DFT results

## amorphous InGaZnO4, O atom (bonded to 3 In and 1 Zn; 3.48 Å from the defect) at interstitial H (charge +1; as a hydroxyl; nearest metals Ga at 2.3 Å, Zn at 2.5 Å, Zn at 2.5 Å, In at 2.6 Å and Zn at 2.7 Å)
HSE06 on r²SCAN geometries results
remark: such values missed their lab check; a learned potential made the glass
¹⁷O quadrupole coupling C_Q (eQV_zz/h): 1.30 MHz